We ran SevenNet-l3i5 (machine-learned potential) on rhombohedral AlNbCSi (space group R3m) (remark: doubtful: it relaxed to a cell whose proportions differ from the given one's by over 8%) and found that its Hill-averaged shear modulus GH is 52.87 GPa, its Hill Young's modulus EH is 144.1 GPa, its C11 is 243.6 GPa, its C12 is 124.4 GPa, its C13 is 134.6 GPa and its C33 is 321.6 GPa.
We ran r2SCAN+rVV10 on GeBi2S2Te2 (space group R3m) and found that its calculated band gap is 0.64 eV.